DFT results

Formula & Case & Functional & Remark & Result \\
\hline
phosphorus at the Σ13 (431)[$\bar{1}$11] symmetric tilt boundary of body-centered cubic Mo & 1 solute atom per 1.01 nm² & RPBE & only its sign in r2SCAN was checked against measurements & ΔW$_{sep}$ per solute atom (Rice-Wang), solute at the most stable site of either fracture surface, negative for embrittlement -1.19 eV \\
C at the [1$\bar{2}$10](20$\bar{2}$1) STGB in hcp Ru (tilt axis [1$\bar{2}$10], boundary plane (20$\bar{2}$1)) & 1 solute atom per 0.72 nm² & RPBE & only its sign in r2SCAN was checked against measurements & effect of solute on work of separation, per solute atom, Rice-Wang (positive = cohesion-enhancing, negative = embrittling), without solute rearrangement to other surface sites 0.00 eV \\
Mg solute at the Σ9(221)[1$\bar{1}$0] STGB in fcc Cu & 1 solute atom per 0.77 nm² & r2SCAN & only its sign was checked against measurements & effect of solute on work of separation, per solute atom, Rice-Wang (positive = cohesion-enhancing, negative = embrittling), without solute rearrangement to other surface sites -0.24 eV; segregation-induced change in ideal work of fracture per unit area, solute staying at its as-cleaved site -0.05 J/m^2 \\